First-principles data

interstitial O near the SiO2/Al0.25Ga0.75N interfaces on both polar faces, 0.5 Å into the amorphous SiO2 from interface 2, the N face, (000-1), of Al0.25Ga0.75N against SiO2, bonded to 2 Si at charge 0, bonded to 1 Ga + 1 Si at charge -2 / HSE06 (remark: one site in one model; the defect moves or rebonds away from this site; not converged with the cell's size; an unsure charge correction; its depth differs with its charge; this method missed its lab check) / (0/-2) charge transition level above the VBM of Al0.25Ga0.75N 2.61 eV / depth of the (0/-2) level below the Al0.25Ga0.75N conduction band minimum 1.11 eV / trap energy E_T − E_V for the 0/-2 transition, with respect to the a-SiO2 valence band 3.46 eV / (0/-2) charge transition level below the CBM of amorphous SiO2 4.01 eV